RPBE gives a Cu7Ge3(11-2) slab in C2/m, monoclinic (slab: large) a RPBE-calculated fluorine adsorption energy ΔE_F* of -0.21 eV.
RPBE gives a DyNb2Ga4(110) slab in I4/mmm, tetragonal (slab: large) a RPBE-calculated fluorine adsorption energy ΔE_F* of -1.494 eV.
RPBE predicts that the (112) surface of Mo2CuAl5 in P4/mmm (slab: large) has a RPBE-calculated fluorine adsorption energy ΔE_F* of -1.22 eV.
RPBE predicts that the (0001) surface of Ti6GaGe in P-6m2 (slab: large) has a RPBE-calculated fluorine adsorption energy ΔE_F* of -2.668 eV.